DFT results

[vdW-DF-cx] CsRbI in No. 160: calculated VBM–CBM gap = 0.0 eV
[DFT (r2SCAN)] Al2O3: α-Al2O3 with 1 N added and 3 O removed, in charge state +1, structure f6ee39: E − E_initial = -0.26 eV
[r2SCAN] Ga-doped 4H-SiC (10^18 cm⁻³) grown at 1900 °C with an anion share of 0.8 (remark: in holes, at the solubility limit): log10 doping limit (cm⁻³) = 18.68
[r2SCAN+D4] 3R-WS₂ in No. 160: ρ = 7.53 g/cm3, ΔE vs. competing phases = -920 meV atom⁻¹; vs measured: density = 7.73 g/cm³ (3R)
[DFT (r2SCAN)] RbAu(IO₃)₄ in No. 5: enthalpy of formation = -0.5 eV per atom
[DD-r2SCANH with spin-orbit coupling] GaAl₃As₄ in No. 156: DD-r2SCANH minimum direct gap minus fundamental gap = 0.00 eV
[DFT (r2SCAN)] SrSO4 in I-42m: calculated VBM–CBM gap = 6.4 eV
[PBEsol interface line-up with HSE06 oxide band edges] WC on 2.8 nm HfO2 and 0.4 nm SiO2, oxygen plane with 1 N, contact plane with 2 Pt: Φm,eff = 4.71 eV
[DFT (r2SCAN)] Ir₂TiSn in No. 225: enthalpy of formation = -0.5 eV per atom
[DFT (r2SCAN)] Pb₃Ta₄O₁₃ in No. 160: enthalpy of formation = -2.6 eV per atom
[PBEsol] HfO2: polar orthorhombic HfO2 with 1 La and 2 O added, and 1 Hf removed, in charge state −1, structure 3b1dab: E − E_initial = -0.24 eV
[DFT (r2SCAN)] PrNiH₃ in No. 63: average volume per atom = 11 Å^3/atom